Calculated properties

TiW2O6 [P4_2/mnm] by PBEsol → atomic volume 11 Å^3/atom
BeCN2 [I-4m2] by HSE06+D3 → calculated energy gap 5.0 eV
LiAlSi2O6 [C2] by r2SCAN → net magnetic moment μ 0.0 Bohr magnetons per atom
perovskite CaZrS3 [Pnma] by HSE06 → calculated energy gap 2.0 eV
TaWOs [I4mm] by r2SCAN → formation energy per atom 0.0 eV atom⁻¹
KMnWF6 [R3] by r2SCAN+U → calculated density 4.53 g/cc
rutile-type PdF2 [P4_2/mnm] by r2SCAN → net magnetic moment μ 0.0 Bohr magnetons per atom
CaCuAlN2 [P2/m] by r2SCANh → calculated smallest valence-to-conduction band separation at the same k-point 1.83 eV, calculated density 4.52 g/cc, E_compound − E_competing phases 242 meV per atom
TiBO3 [C2/c] by r2SCANh → calculated energy gap 1.8 eV
Fr2ZrAs2 [Cmc2_1] by r2SCAN+rVV10 → calculated density 5.70 g/cc, E_compound − E_competing phases 162 meV per atom
Cr4Sb3AsO16 [Pmm2] by r2SCAN+U → largest local moment 2.41 μ_B, μ0M 0.00 T, FM stabilisation energy against the most favourable competing order -11 meV per magnetic atom
Rb4BeP2 [R-3m], start: r²SCAN by G₀W₀@r2SCAN → lowest direct r2SCAN+G0W0 bandgap 2.39 eV, lowest direct bandgap relative to the fundamental bandgap (one-shot GW from r2SCAN) 0.15 eV
BeFe2O4 [Fd-3m] by r2SCAN+U → atomic volume 9 Å^3/atom
K3GaO3 [C2/m] by r2SCAN+rVV10 → formation energy per atom -1.8 eV atom⁻¹
NaVWO6 [Cm] by r2SCAN → calculated density 5.08 g/cc, E_compound − E_competing phases 14 meV per atom, E_coh 5.82 eV atom⁻¹
Cs2CaSnBr6 [P21/c] by DD-r2SCANH with spin-orbit coupling → calculated energy gap 5.0 eV
CsFeF4 [I4_1/a] by r2SCAN → net magnetic moment μ 0.0 Bohr magnetons per atom
SrC6 [R-3m] by r2SCAN → net magnetic moment μ 0.0 Bohr magnetons per atom
LiCu2P [Cmcm] by r2SCAN → calculated density 4.88 g/cc, E_coh 3.51 eV atom⁻¹, DOS at EF 0.283 per eV per atom
Li2SnF6 [C2/m] by PBE → atomic volume 16 Å^3/atom
CrCoB [Pnma] by r2SCAN → elastic shear modulus 155 GPa, Young's modulus (Y) 377 GPa
NaV2O4 [P2_1/m] by r2SCAN → formation energy per atom -2.5 eV atom⁻¹
NaGe2 [I41/amd] by r2SCAN → atomic volume 24 Å^3/atom
CeB2C2 [P4/mbm] by PBE → bulk modulus B0 161 GPa
Th3Pt4Sb4 [I-42m] by HSE06 → calculated energy gap 0.9 eV
Tl2HgSnTe4 [I-42m] by PBEsol, Reuss's bound at 300 K → BR (300 K, PBEsol) 22.5 GPa
CsRbSn2I6 [Fm-3m] by r2SCAN+rVV10 → formation energy per atom -1.0 eV atom⁻¹
RbY(CO3)2 [R-3m] by r2SCAN → elastic shear modulus 20 GPa, Young's modulus (Y) 53 GPa
Y3CuAl3Ge2 [P-62m] by r2SCAN → formation energy per atom -0.7 eV atom⁻¹
CaYbHf2O6 [P2_1/m] by r2SCAN → calculated energy gap 0.7 eV
Rb2LuScCl6 [P-3m1] by HSEsol → atomic volume 28 Å^3/atom
NaIrIn4 [Fmmm] by r2SCAN → calculated energy gap 0.0 eV